Computed values

Cl at the Σ5 (210)[001] symmetric tilt grain boundary in fcc Rh, substitutional at Rh site, 1.24 solute atoms/nm² by r²SCAN → shortest Cl-Rh distance 2.26 Å, Bader charge of the Cl solute -0.41 e, expansion normal to the boundary, relative to the clean one 0.01 Å